Computed values

Within DFT-PBEsol, Rh incorporated on the Si sublattice (next to 6 Co and 3 Ti) in titanium cobalt silicide TiCoSi (space group P31m) (1 in 9) is found to have a near-Fermi-level density of states (DOS, window half-width ≈ 0.4 eV) of 0.738 states/eV per atom.

A 2D form of SrPb₂O₂Cl₂ (space group C2/m) (3 layers) was studied in rVV10, where its calculated min. direct gap equals 2.436 eV.

Within hybrid DFT (HSE06), NbW (space group Amm2) is found to have a calculated band-gap energy of 0.00 eV.

Neutral B in an interstitial position in V-W compound VW (space group Pm-3m) (32-atom cell, W-rich) was studied in PET-OMAD-S (machine-learned potential), where its E_f equals 0.84 eV.

A (100) slab of Zr-Au-Cu compound ZrAuCu (space group I4mm) (6.8 Å film) was studied in r2SCAN+SOC, where its calculated band-gap energy equals 0.00 eV.

The (100) surface of Cu2MnSiS4 (space group I-42m) (13.2 Å film) was studied in HISS, where its calculated band-gap energy equals 1.23 eV.

Within DFT (LDA), the molybdenum carbide Mo₂C (space group R-3m) is found to have a near-Fermi-level density of states (DOS, window half-width ≈ 0.2 eV) of 0.558 states/eV per atom and a Fermi velocity averaged over the Fermi surface of 5.366 10⁵ m/s.

A (100) slab of Ba-Ag-Ga compound BaAgGa₃ (space group I4mm) (6.7 Å film) was studied in DFT-PBEsol, where its surface energy γ equals 0.83 J m-2.

A neutral Al antisite on the Ni site (site 1 of 3) in Ru-Co-Ni-Al compound Ru₂CoNi₃Al₆ (space group P3m1) (36-atom cell) was studied in r2SCAN+rVV10, where its near-Fermi-level density of states (DOS, window half-width ≈ 0.4 eV) equals 0.373 states/eV per atom.

LiNbO3-type MgTiO₃ was studied in SevenNet-0+D3(BJ) (machine-learned potential), where its G_VRH equals 71.30 GPa, its E_Hill equals 186.7 GPa, its elastic modulus C11 equals 283.5 GPa, its elastic modulus C12 equals 126.8 GPa, its elastic modulus C13 equals 100.9 GPa and its elastic modulus C33 equals 251.5 GPa.

Within hybrid DFT (HSE06), a (010) slab of calcium tin selenide Ca₂SnSe₄ (space group Pbam) (11.7 Å film) is found to have a ⟨dNN⟩ of 2.736 angstrom, a height difference between the highest and lowest nuclei in the film of 10.89 angstrom and a shortest interatomic contact of 2.609 angstrom.

Within DFT (r2SCAN), a neutral Fe monovacancy in C15 ZrFe₂ (space group Fd-3m) (24-atom cell, Fe-rich) is found to have an E_f of 3.05 eV.

P incorporated on the S sublattice (site 5 of 6) in magnesium cadmium zinc sulfide Mg₃CdZn₂S₆ (space group R3m) (1 in 18) was studied in SevenNet-l3i5 (machine-learned potential), where its substitutional energy equals 1.92 eV.

Within r2SCAN+rVV10, the (100) Ni₇Ge₂Si surface (space group I4/mmm) (7.2 Å film) (remark: doubtful: it includes the strain energy of another functional's geometry) is found to have a surface energy γ of 1.86 J m-2.

Within DFT (LDA), a (11-20) slab of magnesium vanadium nitride MgVN₂ (space group R-3m) (5.8 Å film) is found to have a WF of 3.42 eV.

A neutral Ru monovacancy in Ba-Ru-Ga compound Ba₃Ru₄Ga₄ (space group I-42m) (33-atom cell, from the pure elements) was studied in DFT (r2SCAN), where its E_f equals 0.29 eV.

the niobium nitride Nb₄N₅ (space group I4/m) was studied in PBEsol+DMFT, where its maximum dynamically screened moment of a d shell in the paramagnetic state equals 0.031 μB, its largest instantaneous d-electron local moment equals 1.552 μB and its QP mass enhancement equals 1.070.

WRu2 (space group I41/amd) was studied in DFT (r2SCAN), where its cell volume per atom equals 14.3 Å³ per atom.

Within hybrid DFT (HSE06), the (111) body-centered cubic V surface (3.4 Å film) is found to have a near-Fermi-level density of states (DOS, window half-width ≈ 0.2 eV) of 0.537 states/eV per atom.

Within DFT-PBEsol, V substituting for Mo in La2MoO6 (space group P21/c) (1 in 4) is found to have a total spin moment ms of the cell of 1 μB and a maximum atom-resolved spin moment of 0.239 μB.

Within HISS, N substituting for O (site 1 of 4) in Zn2Si3O8 (space group C2/m) (1 in 24) (remark: doubtful) is found to have a calculated widest band gap in the vicinity of the Fermi level of 4.107 eV.

the barium nickel germanide BaNiGe (space group Cmce) was studied in MACE-MPA-0 (machine-learned potential), where its G_VRH equals 21.26 GPa, its E_Hill equals 56.17 GPa, its ν_VRH equals 0.321, its speed of sound (longitudinal, polycrystalline) equals 3.735 km s⁻¹, its vt (polycrystal) equals 1.917 km s⁻¹ and its elastic Debye temperature θD equals 216.6 K.

Ga₂AlAsTeS₂ (space group Cm) was studied in DFT (LDA) (remark: doubtful: it includes the strain energy of another functional's geometry), where its mixing energy relative to Ga₂AlAsTe₃ and Ga₂AlAsS₃ in the Cm structure equals 34.79 meV per atom.

Within DFT (r2SCAN), Si5GeC4 (space group Imm2) is found to have a near-Fermi-level density of states (DOS, window half-width ≈ 0.4 eV) of 0.079 states/eV per atom and a mixing energy relative to Ge₃C₂ and Si₃C₂ in the Imm2 structure of -61.86 meV per atom.

Within rMS-RPBEl, a (0001) slab of Ni-Au-In compound Ni₃Au₂In₂ (space group R-3m) (13.3 Å film) is found to have a near-Fermi-level density of states (DOS, window half-width ≈ 0.2 eV) of 0.539 states/eV per atom.

the tantalum aluminum silicide Ta₅AlSi₂ (space group I4/mcm) was studied in DFT-PBEsol, where its near-Fermi-level density of states (DOS, window half-width ≈ 0.4 eV) equals 0.282 states/eV per atom, its G_VRH equals 140.3 GPa, its E_Hill equals 345.7 GPa, its elastic modulus C11 equals 420.5 GPa, its elastic modulus C12 equals 103.7 GPa and its elastic modulus C13 equals 127.2 GPa.

A neutral Pd antisite on the Hf site in Hf-Pd-Au compound HfPd₂Au (space group P4/mmm) (32-atom cell, from the pure elements) was studied in DFT (r2SCAN), where its E_f equals 1.63 eV.

A (010) film of LuNi (about 8 Å thick, with Sc for the outermost Lu) was studied in PBEsol+SOC, where its WF equals 3.80 eV.

the (110) chalcopyrite CdSiP₂ surface (14.0 Å film) was studied in hybrid DFT (HSE06), where its surface energy γ equals 0.78 J m-2.

Within hybrid DFT (HSE06), the Ta-Cr compound Ta₄Cr₉ (space group R-3m) is found to have a near-Fermi-level density of states (DOS, window half-width ≈ 0.4 eV) of 0.533 states/eV per atom.

Within HISS, the (100) HfGeO₄ surface (space group P-42₁m) (9.2 Å film) is found to have a valence band maximum below the vacuum level of 9.21 eV.

Within DFT (r2SCAN), a neutral Hg monovacancy in mercury manganese oxide HgMnO₃ (space group R-3) (40-atom cell) is found to have a mean outward relaxation of the nearest neighbours around the defect of 0.032 angstrom and a greatest distance moved by any host atom of 0.320 angstrom.